Computed values

Al_i in AlZr3 in Pm-3m was studied in PBEsol + defect scattering theory (remark: not checked against measurements; a host atom left its site as it relaxed; another form has nearly the same energy), where its Δρ_0/c in the dilute limit equals 46.9 μΩ cm per at.%. the reaction MoCl5(g) → Mo(s) + 5/2 Cl2(g) was studied in ωB97M(2) with measured sublimation enthalpies (remark: the same calculation in ωB97M-V missed its lab check), where its reaction enthalpy at 298 K equals 4.34 eV.